Simulation summary

1. mixed H/F-terminated Si(110), made from the one-H-per-top-Si-atom surface by replacing 7.2 H per nm² with F, 1.25 nm^2 surface supercell: r2SCAN+rVV10 (remark: from a provisional projection) pre-modification mean ICOHP of the Si-Si back bonds that survive, at surface Si that becomes bonded to 1 added F -5.56 eV, back-bond strength as mean ICOHP after modification, intact Si–Si bonds of surface Si bonded to 1 added F -5.73 eV
2. wurtzite AlN (P6_3mc, No. 186), antimony substituting for aluminum (Sb_Al), defects of charge -2 at 1 × 10²⁰ cm⁻³, no scattering by free electrons or holes: r2SCAN + T-matrix and Boltzmann transport (remark: this method missed its lab check on dopants that give free carriers; the defect's scattering is probably a little low) mean phonon-defect scattering rate τ⁻¹ at 2 THz from the force-constant perturbation V_K alone 2.5 ns⁻¹, mean phonon-defect scattering rate τ⁻¹ at 3 THz from the force-constant perturbation V_K alone 33 ns⁻¹, mean phonon-defect scattering rate τ⁻¹ at 4 THz from the force-constant perturbation V_K alone 200 ns⁻¹, mean phonon-defect scattering rate τ⁻¹ at 6 THz from the force-constant perturbation V_K alone 190 ns⁻¹, mean phonon-defect scattering rate τ⁻¹ at 8 THz from the force-constant perturbation V_K alone 200 ns⁻¹, mean phonon-defect scattering rate τ⁻¹ at 12 THz from the force-constant perturbation V_K alone 160 ns⁻¹